First-principles data

1. I-42m Ag2BaGeS4(001) on Fd-3m C(100): r2SCAN+rVV10 work of separation W_sep 1.01 J m-2, minimum interfacial distance 1.84 Å, interfacial dipole energy -1.13 eV
2. CuZn(110) on a ζ-Fe2N-structured Mo2C(111) substrate: r2SCAN+rVV10 work of separation W_sep 2.86 J m-2, min(W_sep, 2γ_metal) 2.86 J m-2, angle of contact 39.5 deg, interfacial distance 1.50 Å
3. Fm-3m ScAs(100) with a Pm-3m LaSn3(100) overlayer: r2SCAN+rVV10 work of separation W_sep 1.15 J m-2, minimum interfacial distance 2.88 Å, ΔΦ (LaSn3 relative to ScAs) -1.05 eV
4. P6_3/mmc Dy(0001) with a P6_422 TaSi2(0001) overlayer: r2SCAN+rVV10 work of separation W_sep 3.49 J m-2, minimum interfacial distance 2.66 Å, ΔΦ (TaSi2 relative to Dy) 0.972 eV
5. P6_3/mmc MoSe2(0001) with a P-3m1 Nd2O3(01-11) overlayer, fit 2: r2SCAN+rVV10 work of separation W_sep 0.398 J m-2, minimum interfacial distance 2.79 Å, interfacial dipole energy -0.140 eV
6. P6/mmm ThNi2(0001) on F-43m BeS(111)B: r2SCAN+rVV10 (remark: this method failed a lab check: work of separation) work of separation W_sep 1.66 J m-2
7. R-3m Sr2NI(0001) with an I-42d CuGaSe2(101) overlayer: r2SCAN+rVV10 work of separation W_sep 0.315 J m-2, minimum interfacial distance 2.61 Å, interfacial dipole energy 0.246 eV
8. F-43m GaP(110) with a F-43m AlP(110) overlayer: r2SCAN+rVV10 work of separation W_sep 2.22 J m-2, minimum interfacial distance 2.35 Å, interfacial dipole energy -0.150 eV